Compound; Space group; System; Method; Remark; Top optical phonon [cm⁻¹]
IrLaO₆Po; #149; -; r2SCAN; without LO-TO splitting; 661
Cs₂GaO₄Sc; #10; -; MACE-MPA-0 (machine-learned potential); without LO-TO splitting; 488
MoSeTe; P-3m1; -; optB88-vdW; without LO-TO splitting; 270
VB2; R-3m; +0.8% uniaxial strain along [0001]; HSE06; without LO-TO splitting; 1001
Br₄Cl₂Cs₂Ti; #139; -; optB88-vdW; without LO-TO splitting; 325
BaMgSrTe₃; #63; -; PBEsol; without LO-TO splitting; 266
Ba₄O₅Zn; #79; -; MACE-MPA-0 (machine-learned potential); without LO-TO splitting; 436
AsBi₂In₄P; #82; +0.75% biaxial strain in the (001) plane; PET-MAD-S 1.6 (machine-learned potential); without LO-TO splitting; 286